| crystal | symmetry | theory | formation energy [eV/atom] | experiment |
|---|---|---|---|---|
| CdTlSb | P63/mmc | r2SCAN+rVV10 | 0.0 | - |
| Al<sub>2</sub>PbI<sub>2</sub>Br<sub>6</sub> | C2/m, No. 12 | rev-vdW-DF2 | -1.0 | - |
| Pb<sub>2</sub>BeTi<sub>6</sub> | P-62m, No. 189 | r2SCAN | -0.1 | - |
| Tc<sub>3</sub>MoZr<sub>2</sub> | R-3m, No. 166 | r2SCAN | -0.3 | - |
| ordered Cs<sub>0.75</sub>Li<sub>0.25</sub>Ga<sub>2</sub> | I-4m2, No. 119 | r2SCAN | -0.2 | - |
| TlICl<sub>2</sub> | R-3m, No. 166 | r2SCAN+rVV10 | -0.7 | - |
| AlNS<sub>2</sub>Cl<sub>6</sub> | Imm2, No. 44 | HSE06+D3 | -0.7 | - |
| LaIn2I5 | Amm2 | HSE06+D3 | -1.1 | - |
| BeLiBN<sub>2</sub> | Pmma, No. 51 | r2SCAN+rVV10 | -1.1 | - |
| Cu<sub>3</sub>KSe<sub>2</sub> | C2/m, No. 12 | r2SCAN+rVV10 | -0.5 | - |
| FeSiSe | Pmn2<sub>1</sub>, No. 31 | r2SCAN | -0.1 | - |
| Bi<sub>2</sub>O<sub>3</sub> | P-3m1, No. 164 | r2SCAN+rVV10 | -1.3 | Bi2O3 (P21/c): formation enthalpy = -577 kJ/mol, or -1.196 eV/atom (298 K) |
| ThAsN | P4/nmm, No. 129 | r2SCAN+rVV10 | -1.5 | - |
| AlPdBa | P2<sub>1</sub>3, No. 198 | r2SCAN | -0.6 | - |
| MoNbAgO<sub>6</sub> | Cm, No. 8 | r2SCAN | -2.1 | - |
| CaThAs<sub>2</sub>O<sub>8</sub> | I-4m2, No. 119 | r2SCAN | -2.5 | - |